(101)-oriented α-cristobalite SiO2 with 4.9 single surface silanol groups per square nanometer, etch step (*O)3SiCl + HCl(g) + H2O(g) → (*O)2SiCl2 + *OH + H2O(g) (HCl breaking the Si-O back bond, with H2O as the proton's relay), supercell cross-section 1.63 nm²; r2SCAN+rVV10; calculated thin-slab energy gap before the reaction step, taking surface states into account: 6.64 eV; calculated thin-slab energy gap at the reaction saddle point, taking surface states into account: 5.27 eV; calculated electronic band gap of the thin slab model at the end of the step, including surface states, with any evolved gas removed: 6.39 eV